First-principles data

According to r²SCAN+rVV10, SrMg8Zn3Te12 (space group P1) has a crystallographic density D_x of 4.19 g/cc, a formation energy with respect to competing phases of 63 meV atom⁻¹ and a cohesive energy of the solid of 3.07 eV atom⁻¹.
According to HSE06 hybrid DFT, CdAlSbS (space group Pna21) has a calculated band gap E_g of 2.01 eV.